Calculated properties

optB86b-vdW on r2SCAN geometries run on cubic HfN (hafnium(III) nitride) (Fm-3m), Ir diffusion by exchange with a vacancy, on N's site, paired with a vacancy of N, rich limits set by the pure elements or spontaneous vacancies, ignoring other compounds (remark: the same calculation in r2SCAN missed its lab check; diffusion in real samples may be far faster) finished: activation energy of diffusion with equilibrium vacancies, Hf-rich = 3.28 eV, activation energy of diffusion with equilibrium vacancies, N-rich = 4.94 eV
HSE06 on r2SCAN geometries run on In-Ga-Zn oxide (amorphous, 3:1:1 metal atomic ratio), O atom (bonded to 2 In and 1 Ga; 2.95 Å from the defect) at an O vacancy holding two H (charge +2; as one H on metal and a hydroxyl; the missing O was bonded to 3 In and 1 Zn; nearest metals In at 2.1 Å, In at 2.2 Å, Zn at 2.7 Å, In at 2.7 Å and Zn at 2.9 Å) (remark: such values missed their lab check; a learned potential made the glass; the sign means little, as η is near 1) finished: ¹⁷O quadrupole coupling constant (C_Q) = -3.88 MHz
rev-vdW-DF2//r2SCAN+rVV10 run on β-Si3N4(0001) surface without terminating groups, etch step SF4(g) → 3 F (each on 1 Si) + SF (on 1 N), with the surface's Si-N parted, and Si-N and Si-N formed (SF4 breaking its S-F bond), 1.50 nm² cell (remark: not checked against measurements; the surface is metastable, as it has a lower form) finished: reaction energy ΔEr (product relative to isolated reactants) = -7.84 eV
GGA-PBEsol run on Ta substituting for Si at the Σ11 (113)[1-10] symmetric tilt grain boundary in fluorite NiSi2, one solute atom per 0.72 nm² (remark: not checked against measurements; the cut leaves faces that lie above the crystal's plain ones) finished: free-surface minus interface segregation energy per solute atom (Rice-Wang, negative = embrittling), with the solute at its as-cleaved surface site = 2.29 eV
r2SCAN ΔSCF on r2SCAN+rVV10 geometries run on clean cubic TaN(100) in a distorted geometry, surface Ta atom (bonded to 5 N, and to In of the adsorbate; 0.7 Å below the adsorbate-free surface's top heavy atom) beside reacted InCl3 (split into Cl2In (on Ta) and Cl (on Ta)), coverage 0.65 per nm² (remark: its lab check passed, but had no case like this; the thin slab distorts; the surface is metastable, as it has a lower form; the slab is probably too thin, so it may be 0.4 eV off; its calibration, in a metal, may not carry over; other products may be lower) finished: Ta 4f7/2 BE (vs. EF, one-point calibration to experiment) = 23.85 eV
RPBE//rev-vdW-DF2 run on reaction Cu(CH3C(CH2)CH3)* → Cu* + CH3C(CH2)CH3* on Al/Cu-terminated θ-CuAl2(101) finished: forward barrier Ea,fwd, referenced to the adsorbed reactant = 0.68 eV
PW6B95-D3(BJ)//ωB97X-D3(BJ) run on gas-phase formation of SnClF and SiClF3 from SnCl2 and SiF4 via ligand exchange (remark: not checked against measurements) finished: relative enthalpy ΔH of the singlet TS in step 1 of 2 at 298 K (separated reactants as zero) = 48.0 kJ mol⁻¹
r2SCAN+rVV10 on rev-vdW-DF2 geometries run on clean Au(111), ordered monolayer of the thiol C6H5F9S (R-SH → RS* + ½ H2, R = 1H,1H,2H,2H-perfluorohexyl), 2.75 molecules per nm², 1 per cell (remark: this kind of calculation missed its lab check; without the metal adatoms that real thiolates bind; such changes were mostly too negative; without the herringbone reconstruction) finished: coating-induced work function change = -0.23 eV